{"formula": "Ru₂ZnMo₃V₆", "sg": "Immm, #71", "xc": "r²SCAN", "lowest optical phonon at the zone centre (negative if imaginary) [cm⁻¹]": 139.4}
{"formula": "Cu₃SbS₂Te₂", "sg": "Cmm2, #35", "case": "fixed Cu₃VS₂Te₂ cell", "xc": "HSE", "theoretical band gap [eV]": 0.00}
{"formula": "Mn3Pd", "sg": "Pm-3m", "xc": "r²SCAN", "theoretical band gap [eV]": 0.00}
{"formula": "zinc-blende BeSe", "sg": "F-43m", "xc": "r²SCAN", "volume [Å³/atom]": 17.2}
{"formula": "Ca4MgTe5", "sg": "Immm", "case": "+2% biaxial strain in the (001) plane", "xc": "HSE", "theoretical band gap [eV]": 2.40}
{"formula": "InAl₂GaAs₂PSb", "sg": "Pm, #6", "xc": "BEEF-vdW", "energy of formation [eV/atom]": -0.28}
{"formula": "Al₂GaBN₄", "sg": "I4̄, #82", "case": "external pressure of 3 GPa", "xc": "HSE", "theoretical smallest direct gap [eV]": 4.373}
{"formula": "MoIrRuNb", "sg": "Pmmm, #47", "xc": "r²SCAN", "volume [Å³/atom]": 15.2}